Simulation summary

At the MACE-MPA-0+D3(BJ) (machine-learned potential) level, HfS3 in P21/m (+3.6% shear strain between [100] and [010]) shows a lowest optical-branch frequency at the BZ center (negative for an imaginary mode) of 64.91 cm-1.